According to DFT (r2SCAN), Ti₄NbIr [C2/m] has an average QTAIM charge of Ti of 0.87 e, an average QTAIM charge of Nb of -0.70 e and an average QTAIM charge of Ir of -2.79 e.
According to DFT (r2SCAN), Ca₂NiGe₃ [Fmmm] has an average QTAIM charge of Ca of 1.42 e, an average QTAIM charge of Ni of -0.59 e and an average QTAIM charge of Ge of -0.75 e.